Simulation summary

PtGa4 (Ccce), (110) surface, 5.0 Å film by PET-OMat-S (machine-learned potential) → surface energy 0.5 J/m2
(112̄0) wurtzite InP surface (P6₃mc), 8.4 Å thin film by WC (remark: doubtful: it includes the strain energy of another functional's geometry) → surface energy 0.6 J/m2; vs experiment: InP (F-43m): surface energy 0.86 J/m² (single crystal, (110) face, indentation bend fracture)
ZnMgSc₄S₈ (F4̄3m), neutral native zinc interstitial, 28-atom simulation cell by DFT-LDA → computed widest gap near the Fermi level 0.663 eV, computed gap between filled and empty levels 0.000 eV
Fe, (001) film, ca. 7 Å thick by DFT (PBE) → density of states within about 0.2 eV of the Fermi level 1.080 states/eV per atom, spin polarisation near the Fermi level -45.36 %, largest spin moment on one atom 2.943 μB
ZnCd₅S₃Se₃ (P3m1) by r2SCAN meta-GGA → lattice constant a 4.185 Å, lattice constant c 20.60 Å
Au2S3 (Fdd2), (010) surface, 7.2 Å film by PBE+D3 → ionization energy 5.3 eV
(1 0 0) R-MnO₂ surface, 9.0 Å thin film by r2SCAN meta-GGA (remark: not the ground state) → largest spin moment on one atom 2.461 μB
(112̄0) wurtzite GaP surface (P6₃mc), 5.7 Å thin film by DFT (PBEsol) → surface energy 0.8 J/m2; vs experiment: GaP (F-43m): surface energy 2 J/m² (single crystal, (111) face, indentation bend fracture)